crystal	method	lowest X- or L-valley energy relative to the Γ conduction-band minimum [eV]
InSb system at a strain level of −0.7 percent	HSE with spin-orbit coupling, exact exchange interpolated by composition	0.670
GaInSb2 system at a strain level of +1.1 percent	HSE with spin-orbit coupling, exact exchange interpolated by composition	0.374
GaIn3As3Sb system at a strain level of −1.2 percent	HSE with spin-orbit coupling, exact exchange interpolated by composition	0.527
Ga3InAs4 system at a strain level of −1.2 percent	HSE with spin-orbit coupling, exact exchange interpolated by composition	0.467
Ga3InSb4 system at a strain level of −0.8 percent	HSE with spin-orbit coupling, exact exchange interpolated by composition	0.308
GaIn3Sb4 system at a strain level of −1 percent	HSE with spin-orbit coupling, exact exchange interpolated by composition	0.228
AlIn3Sb4 system at a strain level of +0.7 percent	HSE with spin-orbit coupling, exact exchange interpolated by composition	0.391